Q: What does rev-vdW-DF2 give for MoF(ads) on C-precovered Mo(110) with an C areal density of 10.7 × 10^14 cm⁻² (1.12 nm² cell) (remark: the surface itself rearranges; the layer rearranges into a lower form than its reference; the layer has a lower arrangement that the search missed; may include a further rebuilding of the surface)?
A: The Bader charge on the adsorbate (net) is 0.68 e, the adsorption-induced work function change is 0.11 eV and the highest harmonic wavenumber of the adsorbate is 635 1/cm.

Task: estimate the rev-vdW-DF2 result for cyclo-[C(CH(CH2)(CH3))CHCHC(CH3)CHCH] on Ru(10-15).
Answer: Bader charge on the adsorbate (net) -0.42 e, adsorption-induced work function change at a coverage of one adsorbate per 1.69 nm² -0.63 eV and highest harmonic wavenumber of the adsorbate 3073 1/cm

Q: What does r2SCAN+rVV10 give for O3 adsorbed on amorphous SiO2 with 4.1 OH per nm² (coverage 0.69 per nm², intact) (remark: one small patch, and a learned potential made the glass; the surface is metastable, as it has a lower form)?
A: The Bader charge on the adsorbate (net, positive for electron loss) is -0.01 e and the vacuum level shift ΔE_vac due to adsorption is 0.02 eV.

Q: What does rev-vdW-DF2 give for Rh(cod)Cp adsorbed on Rh(111) precovered with 5.1 H per nm² (1.57 nm² cell, cod: 1,5-cyclooctadiene)?
A: The Bader charge on the adsorbate (net) is 0.17 e, the adsorption-induced work function change is -1.67 eV and the highest harmonic wavenumber of the adsorbate is 3098 1/cm.